Relaxed structures from a DFT study of these cases:
- tetraisopropoxohafnium adsorbed on a full inhibitor layer of bis(dimethylamino)dimethylsilane (bound by SiMe2(NMe2)2 + H* → SiC4H12N* + C2H7N; 1.7 per nm²) on amorphous HfO2 with 6.7 OH per nm²
- the reaction O-H* + Hf(OiPr)4 → O-Hf(OiPr)3* + iPrOH (Hf(OiPr)4 = tetraisopropoxohafnium) at a full inhibitor layer of bis(dimethylamino)dimethylsilane (bound by SiMe2(NMe2)2 + H* → SiC4H12N* + C2H7N; 1.7 per nm²) on amorphous HfO2 with 6.7 OH per nm²
- the reaction O-[C4H12NSi]* + Hf(OiPr)4 → O-Hf(OiPr)3* + [C4H12NSi]OiPr (Hf(OiPr)4 = tetraisopropoxohafnium) at a full inhibitor layer of bis(dimethylamino)dimethylsilane (bound by SiMe2(NMe2)2 + H* → SiC4H12N* + C2H7N; 1.7 per nm²) on amorphous HfO2 with 6.7 OH per nm²
- tetraisopropoxohafnium adsorbed on a full inhibitor layer of bis(dimethylamino)dimethylsilane (bound by SiMe2(NMe2)2 + H* → SiC4H12N* + C2H7N; 1.7 per nm²), less one molecule per cell, on amorphous HfO2 with 6.7 OH per nm²
- the reaction O-H* + Hf(OiPr)4 → O-Hf(OiPr)3* + iPrOH (Hf(OiPr)4 = tetraisopropoxohafnium) at a full inhibitor layer of bis(dimethylamino)dimethylsilane (bound by SiMe2(NMe2)2 + H* → SiC4H12N* + C2H7N; 1.7 per nm²), less one molecule per cell, on amorphous HfO2 with 6.7 OH per nm²
- the reaction O-[C4H12NSi]* + Hf(OiPr)4 → O-Hf(OiPr)3* + [C4H12NSi]OiPr (Hf(OiPr)4 = tetraisopropoxohafnium) at a full inhibitor layer of bis(dimethylamino)dimethylsilane (bound by SiMe2(NMe2)2 + H* → SiC4H12N* + C2H7N; 1.7 per nm²), less one molecule per cell, on amorphous HfO2 with 6.7 OH per nm²

They can include metastable forms and reference structures, such as a clean host or a free molecule. Learned potentials proposed many of the starting structures, and made any amorphous part.

A slab (C16H53Hf29NO67Si), relaxed in r2SCAN+rVV10 with the first 49 atoms held:
167
Lattice="11.0452 0 0 -0.3012 10.8186 0 0 0 32.5" pbc="T T F"
H 3.936 6.808 6
O 4.147 7.473 6.655
H 0.503 1.544 7.021
H 2.618 3.776 7.005
O 1.034 0.885 7.479
O 1.971 3.436 7.627
H 6.892 8.544 7.691
O 1.544 9.102 7.869
O 9.528 8.735 8.066
Hf 3.057 7.979 8.209
H 4.377 10.627 8.22
O 2.018 6.307 8.3
O 4.565 9.685 8.312
O 6.901 8.257 8.61
Hf -0.088 9.996 8.559
O 10.165 4.413 8.75
Hf 2.333 1.742 8.914
O 4.261 1.958 8.916
Hf 1.026 4.792 8.981
H 6.879 6.044 8.958
O 9.872 0.572 9.287
O 6.962 5.309 9.578
O 7.571 2.533 9.751
Hf 8.725 8.243 9.782
O 1.72 0.124 9.932
Hf 5.617 9.168 10.042
O 1.548 3.061 10.13
Hf 8.717 4.309 10.109
O 3.958 7.954 10.117
Hf 5.618 2.347 10.356
O 9.403 6.454 10.389
O 10.53 9.066 10.431
O 5.564 0.263 10.567
Hf 8.797 1.012 10.78
O 7.66 9.826 10.836
O 0.983 5.385 10.872
O 5.046 4.194 10.951
O 6.887 7.56 10.973
O 9.74 2.813 11.216
Hf 6.206 5.764 11.69
O 1.466 8.172 11.661
Hf 0.733 10.249 11.7
Hf -0.152 6.857 11.828
Hf 0.517 3.438 11.92
O 7.726 4.499 11.956
O 4.279 2.079 12.061
O 6.846 1.814 12.203
Hf 3.387 7.977 12.179
O 5.192 9.052 12.168
O 9.977 0.19 12.265
O 1.011 1.496 12.381
O 4.177 6.13 12.35
Hf 5.178 0.312 12.649
O 10.285 5.039 12.596
O 2.78 10.185 12.57
Hf 4.033 3.952 12.824
O 9.405 8.112 12.795
Hf 7.377 8.692 12.751
O 2.057 4.029 13.148
O 6.75 6.894 13.473
O 6.706 10.464 13.494
Hf 7.502 3.164 13.576
O 5.815 4.32 13.591
O 0.447 9.925 13.731
O 0.38 6.889 13.909
Hf 10.792 1.073 14.016
O -0.057 3.159 14.23
O 3.013 8.109 14.241
O 8.86 1.733 14.3
O 4.463 0.048 14.562
Hf 10.24 5.165 14.581
Hf 10.147 8.604 14.746
Hf 2.261 10.044 14.714
O 3.855 2.783 14.767
O 8.295 4.71 14.83
O 6.518 1.911 14.947
H 5.748 4.925 14.933
O 7.93 8.768 14.862
Hf 1.878 3.358 15.122
O 3.217 5.222 15.129
Hf 7.896 0.142 15.162
O 1.556 1.23 15.17
Hf 7.451 6.685 15.392
Hf 1.914 6.809 15.383
O 9.614 10.525 15.41
O 9.491 6.848 15.622
O 0.764 5.064 15.81
O 5.84 5.382 15.848
O 0.996 8.647 15.841
Hf 4.887 1.516 15.919
O 6.519 0.193 16.732
O 3.327 0.043 16.84
H 2.545 0.635 16.888
Hf 4.172 4.909 16.927
O 2.55 3.542 17.142
O 6.866 7.493 17.109
O 2.978 6.681 17.175
O 5.083 3.003 17.382
H 6.004 10.38 17.435
H 8.495 3.769 17.554
H 6.211 7.072 17.682
H 0.376 2.129 17.794
H 2.537 2.783 17.778
H 5.918 3.188 17.941
H 2.858 7.343 17.892
H 7.846 5.364 17.976
H -0.157 10.493 17.995
H 0.501 6.458 18.208
H 10.664 7.993 18.258
C 8.141 4.394 18.382
O 2.074 1.37 18.644
O 5.039 5.594 18.63
H 7.185 9.15 18.594
C 0.677 1.634 18.733
C 10.946 0.331 18.835
H 9.868 0.509 18.811
C 0.116 7.239 18.869
O 2.124 8.608 18.877
H 8 1.921 19.051
N 7.006 3.757 19.052
H 8.98 4.564 19.069
Hf 2.804 10.447 19.077
O 4.772 10.338 19.202
H 10.415 6.783 19.526
H 7.376 10.673 19.511
C 7.061 9.631 19.566
C 7.411 2.537 19.738
C 1.222 7.86 19.705
H 0.981 3.507 19.75
Si 5.854 4.858 19.827
H 2.479 6.106 19.801
H -0.171 10.635 19.774
C 0.403 2.589 19.879
H 10.389 2.851 19.917
H 6.536 1.957 20.03
H 5.285 8.513 19.996
C 5.623 9.558 20.057
H 4.23 3.04 20.245
H 7.38 6.757 20.217
H 7.721 9.118 20.269
H 0.769 8.561 20.417
C 2.012 6.821 20.484
H 8.03 2.728 20.628
H 0.682 2.131 20.83
C 4.705 3.815 20.856
C 6.783 6.101 20.855
O 2.323 10.531 20.941
H 2.798 7.302 21.071
H 1.356 6.271 21.164
H 3.909 4.445 21.262
H 6.104 6.729 21.438
C 5.521 10.032 21.496
H 6.173 0.246 21.579
H 7.46 5.604 21.556
H 5.203 3.326 21.696
H 4.492 9.989 21.845
H 0.987 0.263 22.02
H 2.691 2.083 22.081
H 6.141 9.408 22.143
C 2.05 0.025 22.185
H 1.314 8.782 22.674
C 2.733 1.247 22.779
H 3.783 1.03 22.986
C 1.823 9.64 23.114
H 2.864 9.364 23.298
H 2.25 1.544 23.712
H 1.352 9.868 24.072

A slab (C4H25Hf28NO63Si), relaxed in r2SCAN+rVV10 with the first 49 atoms held:
122
Lattice="11.0452 0 0 -0.3012 10.8186 0 0 0 30" pbc="T T F"
H 3.936 6.808 6
O 4.147 7.473 6.655
H 0.503 1.544 7.021
H 2.618 3.776 7.005
O 1.034 0.885 7.479
O 1.971 3.436 7.627
H 6.892 8.544 7.691
O 1.544 9.102 7.87
O 9.528 8.735 8.066
Hf 3.057 7.979 8.209
H 4.377 10.627 8.22
O 2.018 6.307 8.3
O 4.565 9.685 8.312
O 6.901 8.257 8.61
Hf -0.088 9.996 8.559
O 10.165 4.413 8.75
Hf 2.333 1.742 8.914
O 4.261 1.958 8.916
Hf 1.026 4.792 8.981
H 6.879 6.044 8.958
O 9.872 0.572 9.287
O 6.962 5.309 9.578
O 7.571 2.533 9.751
Hf 8.725 8.243 9.782
O 1.72 0.124 9.932
Hf 5.617 9.168 10.042
O 1.548 3.061 10.13
Hf 8.717 4.309 10.109
O 3.958 7.954 10.117
Hf 5.618 2.347 10.356
O 9.403 6.454 10.389
O 10.53 9.066 10.431
O 5.564 0.263 10.567
Hf 8.797 1.012 10.78
O 7.66 9.826 10.836
O 0.983 5.385 10.872
O 5.046 4.194 10.951
O 6.887 7.56 10.973
O 9.74 2.813 11.216
Hf 6.206 5.764 11.69
O 1.466 8.172 11.661
Hf 0.733 10.249 11.7
Hf -0.152 6.857 11.828
Hf 0.517 3.438 11.92
O 7.726 4.499 11.956
O 4.279 2.079 12.061
O 6.846 1.814 12.203
Hf 3.387 7.977 12.179
O 5.192 9.052 12.168
O 9.972 0.174 12.258
O 1 1.491 12.353
O 4.18 6.121 12.351
O 2.789 10.186 12.55
Hf 5.156 0.297 12.629
O 10.291 5.046 12.598
Hf 7.383 8.701 12.743
Hf 4.041 3.957 12.819
O 9.406 8.102 12.793
O 2.075 3.985 13.15
O 6.746 6.896 13.47
O 6.701 10.469 13.48
Hf 7.5 3.151 13.586
O 5.813 4.302 13.602
O 0.451 9.915 13.735
O 0.384 6.893 13.923
Hf 10.793 1.071 13.995
O -0.063 3.164 14.212
O 3.001 8.113 14.244
O 8.867 1.74 14.263
O 4.466 0.071 14.53
Hf 10.236 5.167 14.582
Hf 10.149 8.611 14.749
O 8.291 4.712 14.82
O 7.94 8.774 14.84
Hf 2.254 10.083 14.759
O 3.885 2.808 14.912
H 5.793 4.884 14.932
Hf 7.907 0.15 15.135
O 1.555 1.243 15.097
O 6.569 1.911 15.057
Hf 1.864 3.342 15.12
O 3.214 5.229 15.114
Hf 7.435 6.703 15.373
Hf 1.908 6.822 15.389
O 9.621 10.533 15.397
O 9.47 6.852 15.625
O 0.768 5.059 15.799
O 5.877 5.325 15.86
O 0.993 8.64 15.876
Hf 4.894 1.423 15.967
O 3.105 10.764 16.696
O 6.226 10.808 16.701
Hf 4.184 4.806 16.866
O 6.708 7.632 16.992
H 6.089 9.9 17.022
O 2.434 3.548 17.187
O 2.982 6.576 17.203
H 2.499 10.788 17.441
O 4.946 2.867 17.497
H 7.597 4.559 17.512
H 6.129 7.141 17.589
H 2.698 2.774 17.694
H 8.122 2.891 17.658
H 3.053 7.075 18.018
H 5.679 3.01 18.196
C 7.917 3.803 18.23
O 5.05 5.515 18.561
H 8.849 4.131 18.706
N 6.849 3.557 19.204
H 7.795 6.658 19.371
H 7.467 1.587 19.579
Si 5.995 5.005 19.777
C 7.225 2.499 20.136
C 7.218 6.329 20.238
H 6.705 7.208 20.637
H 8.105 2.765 20.738
H 6.4 2.276 20.811
H 4.302 3.655 20.983
H 7.918 5.979 21.001
C 4.956 4.493 21.234
H 4.316 5.329 21.526
H 5.551 4.213 22.106

A slab (C4H25Hf28NO63Si), relaxed in r2SCAN+rVV10 with the first 49 atoms held:
122
Lattice="11.0452 0 0 -0.3012 10.8186 0 0 0 30" pbc="T T F"
H 3.936 6.808 6
O 4.147 7.473 6.655
H 0.503 1.544 7.021
H 2.618 3.776 7.005
O 1.034 0.885 7.479
O 1.971 3.436 7.627
H 6.892 8.544 7.691
O 1.544 9.102 7.87
O 9.528 8.735 8.066
Hf 3.057 7.979 8.209
H 4.377 10.627 8.22
O 2.018 6.307 8.3
O 4.565 9.685 8.312
O 6.901 8.257 8.61
Hf -0.088 9.996 8.559
O 10.165 4.413 8.75
Hf 2.333 1.742 8.914
O 4.261 1.958 8.916
Hf 1.026 4.792 8.981
H 6.879 6.044 8.958
O 9.872 0.572 9.287
O 6.962 5.309 9.578
O 7.571 2.533 9.751
Hf 8.725 8.243 9.782
O 1.72 0.124 9.932
Hf 5.617 9.168 10.042
O 1.548 3.061 10.13
Hf 8.717 4.309 10.109
O 3.958 7.954 10.117
Hf 5.618 2.347 10.356
O 9.403 6.454 10.389
O 10.53 9.066 10.431
O 5.564 0.263 10.567
Hf 8.797 1.012 10.78
O 7.66 9.826 10.836
O 0.983 5.385 10.872
O 5.046 4.194 10.951
O 6.887 7.56 10.973
O 9.74 2.813 11.216
Hf 6.206 5.764 11.69
O 1.466 8.172 11.661
Hf 0.733 10.249 11.7
Hf -0.152 6.857 11.828
Hf 0.517 3.438 11.92
O 7.726 4.499 11.956
O 4.279 2.079 12.061
O 6.846 1.814 12.203
Hf 3.387 7.977 12.179
O 5.192 9.052 12.168
O 9.971 0.174 12.259
O 1 1.491 12.353
O 4.179 6.12 12.351
O 2.789 10.187 12.549
Hf 5.155 0.297 12.628
O 10.291 5.045 12.598
Hf 7.383 8.702 12.743
Hf 4.041 3.957 12.82
O 9.406 8.104 12.794
O 2.074 3.984 13.151
O 6.744 6.897 13.47
O 6.699 10.47 13.481
Hf 7.501 3.151 13.586
O 5.813 4.303 13.601
O 0.451 9.915 13.735
O 0.385 6.893 13.922
Hf 10.792 1.071 13.995
O -0.065 3.163 14.212
O 3.001 8.114 14.245
O 8.866 1.738 14.263
O 4.466 0.071 14.53
Hf 10.236 5.168 14.582
Hf 10.149 8.611 14.75
O 8.292 4.711 14.82
O 7.939 8.775 14.84
Hf 2.255 10.083 14.759
O 3.885 2.809 14.915
H 5.795 4.882 14.932
Hf 7.907 0.149 15.136
O 1.553 1.244 15.098
O 6.569 1.913 15.06
Hf 1.863 3.34 15.121
O 3.217 5.231 15.112
Hf 7.434 6.703 15.373
Hf 1.908 6.822 15.389
O 9.621 10.532 15.398
O 9.469 6.852 15.625
O 0.768 5.059 15.798
O 5.879 5.322 15.86
O 0.994 8.639 15.876
Hf 4.894 1.422 15.968
O 3.102 10.763 16.697
O 6.225 10.806 16.701
Hf 4.184 4.804 16.864
O 6.705 7.631 16.99
H 6.088 9.898 17.02
O 2.431 3.55 17.188
O 2.983 6.575 17.203
H 2.491 10.786 17.437
O 4.94 2.866 17.498
H 7.615 4.546 17.523
H 6.125 7.14 17.587
H 2.707 2.775 17.686
H 8.097 2.864 17.652
H 3.058 7.074 18.017
H 5.673 3.009 18.202
C 7.913 3.774 18.233
O 5.058 5.519 18.554
H 8.851 4.074 18.716
N 6.837 3.545 19.203
H 7.801 6.656 19.349
H 7.449 1.576 19.594
Si 6 5.006 19.77
C 7.201 2.49 20.145
C 7.244 6.312 20.224
H 6.751 7.185 20.657
H 6.367 2.267 20.809
H 8.073 2.757 20.757
H 4.273 3.702 20.98
H 7.962 5.938 20.96
C 4.959 4.514 21.234
H 4.352 5.37 21.54
H 5.553 4.205 22.097

A slab (C16H53Hf29NO67Si), relaxed in r2SCAN+rVV10 with the first 49 atoms held:
167
Lattice="11.0452 0 0 -0.3012 10.8186 0 0 0 32.5" pbc="T T F"
H 3.936 6.808 6
O 4.147 7.473 6.655
H 0.503 1.544 7.021
H 2.618 3.776 7.005
O 1.034 0.885 7.479
O 1.971 3.436 7.627
H 6.892 8.544 7.691
O 1.544 9.102 7.869
O 9.528 8.735 8.066
Hf 3.057 7.979 8.209
H 4.377 10.627 8.22
O 2.018 6.307 8.3
O 4.565 9.685 8.312
O 6.901 8.257 8.61
Hf -0.088 9.996 8.559
O 10.165 4.413 8.75
Hf 2.333 1.742 8.914
O 4.261 1.958 8.916
Hf 1.026 4.792 8.981
H 6.879 6.044 8.958
O 9.872 0.572 9.287
O 6.962 5.309 9.578
O 7.571 2.533 9.751
Hf 8.725 8.243 9.782
O 1.72 0.124 9.932
Hf 5.617 9.168 10.042
O 1.548 3.061 10.13
Hf 8.717 4.309 10.109
O 3.958 7.954 10.117
Hf 5.618 2.347 10.356
O 9.403 6.454 10.389
O 10.53 9.066 10.431
O 5.564 0.263 10.567
Hf 8.797 1.012 10.78
O 7.66 9.826 10.836
O 0.983 5.385 10.872
O 5.046 4.194 10.951
O 6.887 7.56 10.973
O 9.74 2.813 11.216
Hf 6.206 5.764 11.69
O 1.466 8.172 11.661
Hf 0.733 10.249 11.7
Hf -0.152 6.857 11.828
Hf 0.517 3.438 11.92
O 7.726 4.499 11.956
O 4.279 2.079 12.061
O 6.846 1.814 12.203
Hf 3.387 7.977 12.179
O 5.192 9.052 12.168
O 9.981 0.186 12.255
O 1.018 1.5 12.396
O 4.174 6.125 12.353
Hf 5.183 0.311 12.631
O 10.283 5.046 12.589
O 2.778 10.181 12.556
Hf 7.377 8.686 12.749
Hf 4.027 3.946 12.825
O 9.41 8.113 12.801
O 2.052 4.035 13.156
O 6.746 6.887 13.469
O 6.722 10.465 13.475
Hf 7.473 3.152 13.597
O 5.796 4.309 13.61
O 0.457 9.932 13.749
O 0.392 6.888 13.912
Hf 10.765 1.075 14.002
O -0.074 3.166 14.206
O 8.844 1.738 14.312
O 3.022 8.111 14.251
O 4.489 0.024 14.508
Hf 10.236 5.164 14.57
Hf 10.153 8.61 14.744
Hf 2.288 10.049 14.748
O 3.806 2.735 14.79
O 8.29 4.715 14.824
H 5.736 4.939 14.944
O 7.92 8.756 14.859
O 6.504 1.888 14.979
Hf 1.857 3.35 15.119
O 3.227 5.209 15.145
Hf 7.861 0.144 15.16
O 1.447 1.243 15.24
Hf 7.461 6.695 15.387
Hf 1.921 6.802 15.378
O 9.591 10.519 15.395
O 9.498 6.851 15.616
O 0.762 5.055 15.801
Hf 4.826 1.426 15.943
O 5.837 5.39 15.86
O 1.022 8.631 15.865
O 3.384 0.01 16.707
O 6.486 0.122 16.739
H 1.09 0.622 16.825
Hf 4.18 4.892 16.936
O 6.916 7.485 17.127
O 2.48 3.572 17.182
O 2.966 6.638 17.205
H 5.902 10.219 17.327
O 4.984 2.947 17.404
H 8.275 3.305 17.375
H 10.008 0.567 17.565
H 7.663 4.948 17.561
O 0.972 0.247 17.743
H 2.652 2.808 17.743
H 10.966 2.811 17.664
H 6.24 7.078 17.682
H 5.794 3.086 18.013
H 2.785 7.213 17.978
C 8.024 4.079 18.109
H 0.38 6.315 18.104
H 10.566 7.859 18.139
C 10.785 0.745 18.316
C 10.925 2.227 18.587
H 8.938 4.371 18.642
O 5.08 5.534 18.646
Hf 2.636 10.196 18.562
C -0.057 7.071 18.763
H 7.229 9.357 18.786
O 4.541 9.759 18.869
N 6.973 3.615 19.014
O 1.94 8.414 19.016
H 7.748 1.677 19.105
H 0.793 2.414 19.147
H 10.082 2.589 19.174
H 10.177 6.6 19.323
H 10.029 9.702 19.3
H 5.32 7.974 19.468
H 7.731 6.772 19.575
C 10.173 10.753 19.553
C 0.986 7.624 19.72
C 7.39 2.456 19.787
Si 6.073 4.933 19.781
H 2.221 5.853 19.76
C 5.336 9.025 19.786
C 6.765 9.542 19.756
H 9.555 0.298 20.013
O 2.644 0.615 20.032
H 6.76 10.614 19.961
H 0.24 0.021 20.276
H 6.545 2.047 20.342
C 7.307 6.184 20.393
H 8.198 2.681 20.5
C 1.702 6.507 20.466
H 0.491 8.276 20.454
H 7.375 9.05 20.516
H 2.378 3.166 20.619
H 4.566 3.325 20.884
H 8.126 5.67 20.907
H 0.982 5.902 21.023
H 6.857 6.875 21.107
C 5.128 4.204 21.203
H 2.435 6.907 21.168
H 3.726 8.751 21.19
C 4.756 9.108 21.189
C 2.795 1.153 21.325
H 1.003 2.357 21.386
C 2.086 2.497 21.43
H 3.87 1.306 21.507
H 4.771 10.142 21.544
H 4.41 4.932 21.588
H 5.331 8.498 21.89
H 5.785 3.907 22.024
H 1.178 0.07 22.262
H 2.426 10.034 22.298
C 2.257 0.193 22.379
H 2.332 2.984 22.376
H 2.446 0.586 23.38

A slab (C13H45Hf29NO66Si), relaxed in r2SCAN+rVV10 with the first 49 atoms held:
155
Lattice="11.0452 0 0 -0.3012 10.8186 0 0 0 32.5" pbc="T T F"
H 3.936 6.808 6
O 4.147 7.473 6.655
H 0.503 1.544 7.021
H 2.618 3.776 7.005
O 1.034 0.885 7.479
O 1.971 3.436 7.627
H 6.892 8.544 7.691
O 1.544 9.102 7.869
O 9.528 8.735 8.066
Hf 3.057 7.979 8.209
H 4.377 10.627 8.22
O 2.018 6.307 8.3
O 4.565 9.685 8.312
O 6.901 8.257 8.61
Hf -0.088 9.996 8.559
O 10.165 4.413 8.75
Hf 2.333 1.742 8.914
O 4.261 1.958 8.916
Hf 1.026 4.792 8.981
H 6.879 6.044 8.958
O 9.872 0.572 9.287
O 6.962 5.309 9.578
O 7.571 2.533 9.751
Hf 8.725 8.243 9.782
O 1.72 0.124 9.932
Hf 5.617 9.168 10.042
O 1.548 3.061 10.13
Hf 8.717 4.309 10.109
O 3.958 7.954 10.117
Hf 5.618 2.347 10.356
O 9.403 6.454 10.389
O 10.53 9.066 10.431
O 5.564 0.263 10.567
Hf 8.797 1.012 10.78
O 7.66 9.826 10.836
O 0.983 5.385 10.872
O 5.046 4.194 10.951
O 6.887 7.56 10.973
O 9.74 2.813 11.216
Hf 6.206 5.764 11.69
O 1.466 8.172 11.661
Hf 0.733 10.249 11.7
Hf -0.152 6.857 11.828
Hf 0.517 3.438 11.92
O 7.726 4.499 11.956
O 4.279 2.079 12.061
O 6.846 1.814 12.203
Hf 3.387 7.977 12.179
O 5.192 9.052 12.168
O 9.973 0.168 12.26
O 4.176 6.12 12.348
O 0.99 1.491 12.351
O 2.781 10.2 12.522
Hf 5.197 0.325 12.616
O 10.314 5.077 12.625
Hf 7.326 8.689 12.744
Hf 4.038 3.95 12.831
O 9.367 8.099 12.775
O 2.066 4.006 13.148
O 6.721 6.88 13.48
O 6.732 10.48 13.467
Hf 7.476 3.142 13.618
O 5.806 4.308 13.614
O 0.44 9.87 13.769
Hf 10.771 1.062 13.997
O 0.365 6.972 13.992
O -0.081 3.17 14.205
O 3 8.106 14.215
O 8.855 1.743 14.3
O 4.531 0.046 14.473
Hf 10.24 5.181 14.607
Hf 10.026 8.605 14.668
Hf 2.315 10.146 14.707
O 8.293 4.709 14.844
O 7.897 8.748 14.833
O 3.851 2.777 14.864
O 1.526 1.251 15.048
O 6.53 1.885 15.031
H 5.754 4.87 14.975
Hf 1.854 3.32 15.11
O 3.231 5.229 15.124
Hf 7.858 0.167 15.159
Hf 7.412 6.66 15.398
Hf 1.975 6.802 15.391
O 9.58 10.508 15.385
O 9.455 6.871 15.641
O 0.777 5.069 15.799
O 5.851 5.308 15.898
Hf 4.817 1.379 15.995
O 1.328 8.756 16.109
O 3.333 0.025 16.589
O 6.467 0.028 16.727
Hf 4.166 4.767 16.922
O 6.783 7.536 17.066
O 2.431 3.489 17.168
O 2.974 6.549 17.221
H 5.955 10.01 17.171
O 4.99 2.868 17.453
H 2.505 2.691 17.706
H 8.15 3.35 17.684
H 6.133 7.133 17.656
H 10.067 1.229 18.044
Hf 2.081 9.592 17.951
H 5.732 3.022 18.15
H 7.655 5.004 18.066
H 2.767 6.911 18.095
H 9.93 7.061 18.227
H 9.795 10.285 18.182
C 7.902 4.034 18.504
H 0.849 5.449 18.603
O 4.931 5.419 18.669
O 3.868 9.283 18.719
O 1.464 0.297 18.756
C 10.113 0.397 18.754
O 1.215 8.14 18.964
H 8.793 4.159 19.133
H 6.447 8.882 19.201
H 7.397 1.529 19.298
N 6.764 3.525 19.272
C 10.019 7.336 19.282
H 9.229 0.424 19.394
H 9.624 8.345 19.411
H 0.497 2.636 19.517
C 0.339 0.492 19.585
C 0.955 5.834 19.622
C 0.427 7.258 19.725
Si 5.66 4.73 19.95
H 2.013 5.792 19.898
H 9.404 6.651 19.87
H 5.91 10.421 19.897
C 7.108 2.314 20.003
H 4.375 7.789 20.02
C 4.415 8.889 19.958
C 5.869 9.336 20.01
C 0.465 1.843 20.27
H 0.408 5.172 20.298
H 7.171 6.656 20.286
H 3.959 2.996 20.438
H 0.016 10.518 20.35
H 6.25 1.955 20.57
H 7.947 2.47 20.696
H 0.492 7.575 20.779
H 1.382 1.89 20.86
H 10.661 2.029 20.933
C 6.6 5.992 20.938
C 4.422 3.815 20.996
H 6.336 9.068 20.961
H 2.57 9.153 21.057
C 3.612 9.478 21.11
H 3.635 10.571 21.055
H 3.624 4.501 21.291
H 5.926 6.615 21.531
H 7.299 5.509 21.628
H 4.855 3.404 21.91
H 4.021 9.171 22.076

A slab (C16H53Hf29NO67Si), relaxed in r2SCAN+rVV10 with the first 49 atoms held:
167
Lattice="11.0452 0 0 -0.3012 10.8186 0 0 0 32.5" pbc="T T F"
H 3.936 6.808 6
O 4.147 7.473 6.655
H 0.503 1.544 7.021
H 2.618 3.776 7.005
O 1.034 0.885 7.479
O 1.971 3.436 7.627
H 6.892 8.544 7.691
O 1.544 9.102 7.869
O 9.528 8.735 8.066
Hf 3.057 7.979 8.209
H 4.377 10.627 8.22
O 2.018 6.307 8.3
O 4.565 9.685 8.312
O 6.901 8.257 8.61
Hf -0.088 9.996 8.559
O 10.165 4.413 8.75
Hf 2.333 1.742 8.914
O 4.261 1.958 8.916
Hf 1.026 4.792 8.981
H 6.879 6.044 8.958
O 9.872 0.572 9.287
O 6.962 5.309 9.578
O 7.571 2.533 9.751
Hf 8.725 8.243 9.782
O 1.72 0.124 9.932
Hf 5.617 9.168 10.042
O 1.548 3.061 10.13
Hf 8.717 4.309 10.109
O 3.958 7.954 10.117
Hf 5.618 2.347 10.356
O 9.403 6.454 10.389
O 10.53 9.066 10.431
O 5.564 0.263 10.567
Hf 8.797 1.012 10.78
O 7.66 9.826 10.836
O 0.983 5.385 10.872
O 5.046 4.194 10.951
O 6.887 7.56 10.973
O 9.74 2.813 11.216
Hf 6.206 5.764 11.69
O 1.466 8.172 11.661
Hf 0.733 10.249 11.7
Hf -0.152 6.857 11.828
Hf 0.517 3.438 11.92
O 7.726 4.499 11.956
O 4.279 2.079 12.061
O 6.846 1.814 12.203
Hf 3.387 7.977 12.179
O 5.192 9.052 12.168
O 9.962 0.168 12.26
O 0.989 1.483 12.342
O 4.176 6.116 12.335
O 2.79 10.183 12.55
Hf 5.159 0.299 12.632
O 10.292 5.043 12.594
Hf 7.39 8.694 12.741
Hf 4.037 3.985 12.802
O 9.412 8.096 12.799
O 2.082 3.931 13.149
O 6.746 6.889 13.467
O 6.71 10.462 13.47
Hf 7.495 3.14 13.592
O 5.802 4.277 13.604
O 0.45 9.909 13.73
O 0.392 6.869 13.926
Hf 10.786 1.066 13.988
O -0.068 3.161 14.205
O 3.017 8.115 14.246
O 8.865 1.736 14.27
O 4.469 0.081 14.532
Hf 10.235 5.157 14.581
O 8.293 4.706 14.813
Hf 10.166 8.602 14.761
O 7.938 8.765 14.844
Hf 2.254 10.08 14.751
H 5.797 4.898 14.913
O 3.228 5.228 15.036
Hf 7.906 0.134 15.13
O 1.552 1.239 15.073
O 6.568 1.88 15.062
O 3.891 2.832 15.072
Hf 1.869 3.324 15.126
Hf 7.437 6.708 15.375
Hf 1.936 6.794 15.381
O 9.623 10.525 15.396
O 9.474 6.844 15.634
O 0.753 5.027 15.827
O 5.883 5.344 15.835
O 1.001 8.633 15.862
Hf 4.898 1.393 16.014
O 6.22 10.735 16.688
O 3.059 10.812 16.685
Hf 4.21 4.758 16.843
H 7.834 2.908 17.049
O 6.678 7.628 16.996
H 6.108 9.814 16.989
O 2.427 3.553 17.206
O 2.89 6.461 17.203
H 2.69 0.184 17.348
O 5.076 2.863 17.515
H 6.065 7.101 17.531
H 1.737 4.127 17.564
H 7.898 4.533 17.697
C 8.169 3.5 17.907
H 9.265 3.425 17.969
H 2.971 6.952 18.053
H 3.549 9.037 18.106
H 5.78 2.977 18.189
O 5.026 5.504 18.507
H 7.476 1.012 18.556
N 7.508 3.041 19.131
H 7.321 6.302 19.211
C 3.541 8.981 19.201
H 1.414 9.357 19.267
H 4.98 10.572 19.349
C 7.801 1.632 19.397
H 1.187 5.722 19.45
H 5.697 8.957 19.367
H 1.21 3.208 19.541
H 2.413 10.81 19.494
H 8.875 1.458 19.554
O 3.406 7.613 19.557
H 8.924 5.75 19.668
C 4.848 9.553 19.716
C 2.331 9.742 19.717
H 4.746 1.87 19.954
H 10.683 3.881 19.995
C 7.887 5.823 20.01
H 7.268 1.282 20.283
C 0.688 3.808 20.289
Hf 4.337 6.03 20.264
C 1.311 5.19 20.407
Si 7.314 4.127 20.474
H 3.369 2.79 20.574
O 2.697 5.059 20.674
H 2.262 9.633 20.803
H 4.861 9.561 20.808
C 4.242 2.205 20.861
O 5.687 4.168 20.948
H 7.871 6.475 20.884
H 0.744 3.284 21.247
H 10.646 6.171 21.316
H 3.914 1.323 21.416
C 0.666 6.02 21.504
H 1.146 6.998 21.562
C 5.171 3.03 21.721
O 5.33 6.926 21.689
H 9.307 3.891 21.876
H 7.512 8.386 21.892
H 6.038 2.42 21.998
C 8.275 3.548 21.97
H 8.309 2.467 22.106
H 0.782 5.513 22.466
H 3.669 4.18 22.742
H 6.229 9.283 22.707
C 6.877 8.406 22.778
H 7.868 3.989 22.884
C 6.028 7.143 22.878
C 4.528 3.553 22.986
H 6.702 6.284 23.051
H 4.179 2.716 23.594
H 5.243 4.132 23.572
H 7.511 8.516 23.66
H 4.392 8.094 23.895
C 5.052 7.235 24.042
H 4.435 6.338 24.098
H 5.577 7.358 24.992
